Computed values

According to r2SCAN, Sr2CaPd9 [R-3m] has a PDOS(E_F) of strontium 4d orbitals per eV per atom of Sr of 0.13, a PDOS(E_F) of calcium 3d orbitals per eV per atom of Ca of 0.12 and a PDOS(E_F) of palladium 4d orbitals per eV per atom of Pd of 0.95.
At the r2SCAN level, Ir9Ta2Sc [P4/mmm] shows a PDOS(E_F) of scandium 3d orbitals per eV per atom of Sc of 0.19, a PDOS(E_F) of tantalum 5d orbitals per eV per atom of Ta of 0.21 and a PDOS(E_F) of iridium 5d orbitals per eV per atom of Ir of 0.52.
According to r2SCAN, CaLaCuSi3 [Fmmm] has a PDOS(E_F) of calcium 3d orbitals per eV per atom of Ca of 0.34, a PDOS(E_F) of lanthanum 5d orbitals per eV per atom of La of 1.13, a PDOS(E_F) of lanthanum 4f orbitals per eV per atom of La of 0.056, a PDOS(E_F) of copper 3d orbitals per eV per atom of Cu of 0.11 and a PDOS(E_F) of silicon 3p orbitals per eV per atom of Si of 0.22.
At the r2SCAN level, Hf4SnSiC2 [P-6m2] shows a PDOS(E_F) of hafnium 5d orbitals per eV per atom of Hf of 0.41, a PDOS(E_F) of tin 5s orbitals per eV per atom of Sn of 0.010, a PDOS(E_F) of tin 5p orbitals per eV per atom of Sn of 0.12, a PDOS(E_F) of silicon 3p orbitals per eV per atom of Si of 0.27 and a PDOS(E_F) of carbon 2p orbitals per eV per atom of C of 0.042.
At the r2SCAN level, PtPdMg2 [Fm-3m] shows a PDOS(E_F) of palladium 4d orbitals per eV per atom of Pd of 0.24 and a PDOS(E_F) of platinum 5d orbitals per eV per atom of Pt of 0.20.
According to r2SCAN, InTiHf4 [C2/m] has a PDOS(E_F) of hafnium 5d orbitals per eV per atom of Hf of 0.81, a PDOS(E_F) of titanium 3d orbitals per eV per atom of Ti of 1.15, a PDOS(E_F) of indium 5s orbitals per eV per atom of In of 0.030 and a PDOS(E_F) of indium 5p orbitals per eV per atom of In of 0.22.
At the r2SCAN level, Bi2IrSc5 [Pnma] shows a PDOS(E_F) of scandium 3d orbitals per eV per atom of Sc of 0.78, a PDOS(E_F) of iridium 5d orbitals per eV per atom of Ir of 0.11, a PDOS(E_F) of bismuth 6s orbitals per eV per atom of Bi of 0.007 and a PDOS(E_F) of bismuth 6p orbitals per eV per atom of Bi of 0.091.
At the r2SCAN level, FeSc2 [I4/mmm] shows a PDOS(E_F) of scandium 3d orbitals per eV per atom of Sc of 0.21 and a PDOS(E_F) of iron 3d orbitals per eV per atom of Fe of 0.14.